When the (001) surface of HgGa2O4 in C2/m is calculated with r²SCAN, the surface energy is 0.79 J/m^2. We ran r²SCAN on a (001)-oriented surface of Mg4Rh5Hg2 in I4/mmm, no. 139 and found that its work function Φ is 4.25 eV. When a (001)-oriented surface of Mg7PtV16O48 in P-1, no. 2 is calculated with r²SCAN, the ionisation energy is 6.41 eV. When BaLa2ZnSe5 in I4/mcm is calculated with r2SCAN+rVV10, the theoretical density is 5.99 g/cm³, the energy above the lowest-energy combination of other phases is 1 meV per atom and the E_coh is 4.91 eV atom⁻¹. When Ga7Se10 in R32, no. 155 is calculated with HSE06, the calculated E_g^dir is 2.59 eV and the calculated SOC-corrected band gap is 2.53 eV. When BSe in R-3m, no. 166 is calculated with HSE06+D3, the heat of formation is -0.24 eV atom⁻¹. When Cs4Ca4La10Te15 in P-3m1 is calculated with r2SCAN+rVV10 (remark: the magnetic order is undecided), the largest atomic magnetic moment is 0.09 Bohr magnetons, the magnetization is 0.01 T and the magnitude of the spin polarization at the Fermi level is 9 %. We ran HSE06 on YVO4 in I41/amd, no. 141 and found that its calculated E_g^dir is 4.49 eV. As measured, it has a band gap of 3.7 eV (host lattice of activated phosphor). When a (100)-oriented surface of Sc3ThZrCN4 in C2/m, no. 12 is calculated with r²SCAN, the work function Φ is 1.55 eV. We ran r²SCAN on a (11-20)-oriented surface of W8C7 in P-6m2, no. 187 and found that its surface energy is 3.51 J/m^2. We ran Slack's formula on r2SCAN+rVV10's elastic constants on Hf3Zr3O10Se2 in Pc, no. 7 and found that its Slack-model lattice thermal conductivity κ_L at 300 K is 6.3 W m-1 K-1. We ran r²SCAN on a (11-1)-oriented surface of Se8S in C2, no. 5 and found that its surface energy is 0.09 J/m^2. When Ra2LaSbO6 in Fm-3m, no. 225 is calculated with HSE06, the calculated E_g^dir is 5.47 eV and the calculated SOC-corrected band gap is 5.47 eV. When the (021) surface of Lu3Pd in Pnma is calculated with r2SCAN+rVV10, the surface energy is 1.43 J/m^2. When AcOsGe3 in Pm-3n is calculated with r²SCAN, the total magnetic moment per atom is 0.00 μ_B/atom. We ran r²SCAN on Zr8Pb3C7 in P-6m2 and found that its theoretical density is 8.14 g/cm³, its energy above the lowest-energy combination of other phases is 23 meV per atom, its E_coh is 6.79 eV atom⁻¹ and its density of states at the Fermi level is 0.29 per eV per atom. When the (110) surface of La2C3 in I-43d is calculated with r²SCAN, the surface energy is 0.82 J/m^2. We ran r²SCAN on a (100)-oriented surface of CdZn(NH2)F3 in Pmn21, no. 31 and found that its ionisation energy is 6.45 eV. We ran r²SCAN on CaLu2Rh2GeSi2 in Cmcm, no. 63 and found that its modulus of elasticity in shear is 66 GPa and its elastic modulus is 164 GPa. We ran r2SCAN+rVV10 on orthorhombic As2O5 and found that its bulk elastic modulus is 98 GPa. Experiment gives it a bulk modulus of 78.1 GPa. When Rb2CdO2 in I4/mmm, no. 139 is calculated with G0W0 from r2SCAN (with r2SCAN's spin-orbit coupling added), the calculated direct bandgap E_g,dir (G0W0 with SOC) is 3.82 eV and the lowest direct bandgap relative to the fundamental bandgap (one-shot GW with spin-orbit interaction) is 0.00 eV. We ran r2SCAN+rVV10 on Nb17Se3S4 in P4mm, no. 99 and found that its heat of formation is -0.56 eV atom⁻¹. We ran HSEsol on S4O11 in P1, no. 1 and found that its calculated E_g^dir is 4.17 eV, its theoretical density is 2.02 g/cm³ and its energy above the lowest-energy combination of other phases is 26 meV per atom. We ran r2SCAN+rVV10 on BaSnF4 in P4/nmm, no. 129 and found that its theoretical density is 5.47 g/cm³, its energy above the lowest-energy combination of other phases is -39 meV per atom and its E_coh is 4.90 eV atom⁻¹. Measurements on it find a density of 5.15 g/cm³ (tetragonal, X-ray density). When ZrSe3 in P21/m is calculated with optB86b-vdW, the theoretical density is 5.72 g/cm³ and the energy above the lowest-energy combination of other phases is -56 meV per atom. We ran a learned potential, on slabs that it relaxed and DFT didn't on CsLiNi12Sb2O18 in C2/m, no. 12 and found that its Wulff-averaged surface energy from slabs optimized by a machine learning interatomic potential without DFT relaxation is 0.76 J/m^2, its area fraction of the dominant facet family in the Wulff shape (MLIP-relaxed slabs, no DFT relaxation) is 56 %, its Wulff shape flatness (MLIP-relaxed slabs, no DFT relaxation) is 2.92, its elongation of the Wulff polyhedron based on surface slabs relaxed by a machine-learned force field instead of DFT is 1.03 and its equilibrium morphology sphericity (slabs optimised by ML potential, not by DFT) is 0.74. We ran r²SCAN on a (110)-oriented surface of ScAlGeO5 in Pbam, no. 55 and found that its ionisation energy is 7.40 eV. We ran r²SCAN on ordered Mg0.5Zn0.5O in P4/nmm, no. 129 and found that its hole self-trapping energy is 0.10 eV and its self-trapped hole (STH) level above E_v is 1.31 eV. We ran r²SCAN on HfRuSb in F-43m, no. 216 and found that its theoretical density is 10.75 g/cm³, its energy above the lowest-energy combination of other phases is 58 meV per atom, its E_coh is 5.67 eV atom⁻¹ and its density of states at the Fermi level is 1.12 per eV per atom. When AuSbF6 in P-1 is calculated with r2SCAN+rVV10, the volume per atom is 14.9 Å³ per atom. We ran a learned potential, on a structure that the potential relaxed and DFT didn't on Cs2Ta16Te5Se3Cl2 in Cm, no. 8 and found that its volume after relaxation with a machine-learning interatomic potential instead of DFT is 23.00 Å³ per atom, its MLFF formation energy E_form of the MLFF-optimised structure without DFT re-optimisation is -0.617 eV atom⁻¹ and its MLP-predicted formation energy with respect to competing phases for a structure relaxed by the MLP only, without DFT is 38 meV per atom. We ran PBEsol on VO(OH) in I4/m, no. 87 and found that its volume per atom is 9.8 Å³ per atom.